[r²SCAN+U] rhodonite (MnSiO3) (P-1) (remark: the magnetic order is undecided): maximum magnetic moment on an individual atom = 4.26 μ_B, saturation magnetic polarisation Js = 0.20 T, magnetic energy difference ΔE = E_other − EFM (lowest-energy other order) = -6 meV per magnetic atom
[r²SCAN+U] Fe2Ge3O8 (C2/m, monoclinic): maximum magnetic moment on an individual atom = 3.37 μ_B, saturation magnetic polarisation Js = 0.00 T, magnetic energy difference ΔE = E_other − EFM (lowest-energy other order) = -2 meV per magnetic atom
[hybrid DFT (HSE06)] orthorhombic perovskite samarium orthoferrite (remark: 4f moments left out): maximum magnetic moment on an individual atom = 3.98 μ_B, saturation magnetic polarisation Js = 0.00 T, magnetic energy difference ΔE = E_other − EFM (lowest-energy other order) = -198 meV per magnetic atom; vs lab value: saturation magnetisation = 0.0084 T (orthoferrite, weak net moment)
[DFT (r2SCAN)] Ca2Ce2H9 (I4/mmm, tetragonal) (remark: the magnetic order is undecided): maximum magnetic moment on an individual atom = 0.90 μ_B, saturation magnetic polarisation Js = 0.00 T, magnitude of the spin polarization at the Fermi level = 0.00 %, magnetic energy difference ΔE = E_other − EFM (lowest-energy other order) = -1 meV per magnetic atom
[DFT (r2SCAN)] MnIn3 (P42/mnm): maximum magnetic moment on an individual atom = 3.44 μ_B, saturation magnetic polarisation Js = 0.00 T, magnitude of the spin polarization at the Fermi level = 0.00 %, magnetic energy difference ΔE = E_other − EFM (lowest-energy other order) = -216.7 meV per magnetic atom
[r²SCAN+U] vanadium oxydifluoride (VOF2) (Cc, monoclinic): maximum magnetic moment on an individual atom = 0.74 μ_B, saturation magnetic polarisation Js = 0.00 T, magnetic energy difference ΔE = E_other − EFM (lowest-energy other order) = -5 meV per magnetic atom
[r²SCAN+U] LaCu7O12 (Im-3, cubic): maximum magnetic moment on an individual atom = 0.84 μ_B, saturation magnetic polarisation Js = 0.00 T, magnetic energy difference ΔE = E_other − EFM (lowest-energy other order) = -217 meV per magnetic atom
[DFT (r2SCAN)] D019 Fe3Sn (P63/mmc, hexagonal): maximum magnetic moment on an individual atom = 2.78 μ_B, saturation magnetic polarisation Js = 1.64 T, magnitude of the spin polarization at the Fermi level = 32 %, magnetic energy difference ΔE = E_other − EFM (lowest-energy other order) = 49 meV per magnetic atom; vs lab value: ordered moment = 2.27 μB (D0_19, for Fe, 77 K), saturation magnetisation = 1.48 T (300 K)
[DFT (r2SCAN)] YTiB4 (Pbam, orthorhombic) (remark: the magnetic order is undecided): maximum magnetic moment on an individual atom = 0.20 μ_B, saturation magnetic polarisation Js = 0.06 T, magnitude of the spin polarization at the Fermi level = 2 %
[DFT (r2SCAN)] Mo2Ni3Ge (R-3m, rhombohedral): maximum magnetic moment on an individual atom = 0.38 μ_B, saturation magnetic polarisation Js = 0.19 T, magnitude of the spin polarization at the Fermi level = 7 %, magnetic energy difference ΔE = E_other − EFM (lowest-energy other order) = 5.1 meV per magnetic atom
[DFT (r2SCAN)] Ti2Mn4Al3 (I4/mmm, tetragonal): maximum magnetic moment on an individual atom = 3.28 μ_B, saturation magnetic polarisation Js = 0.00 T, magnitude of the spin polarization at the Fermi level = 0.00 %, magnetic energy difference ΔE = E_other − EFM (lowest-energy other order) = -69 meV per magnetic atom
[hybrid DFT (HSE06)] perovskite gadolinium scandate (remark: the magnetic order is undecided): maximum magnetic moment on an individual atom = 6.86 μ_B, saturation magnetic polarisation Js = 0.00 T, magnetic energy difference ΔE = E_other − EFM (lowest-energy other order) = -1 meV per magnetic atom